Computed values

Compound  Symmetry  Method  Hafnium electric field gradient (Vzz) [×10²¹ V/m²]  Asymmetry parameter η of the Hf EFG tensor  Hf quadrupolar coupling magnitude [MHz]  Highest pure quadrupole resonance frequency of hafnium [MHz]
Ga3HfIr2NiZr2  Amm2  r2SCAN  17.8  0.32  1452  308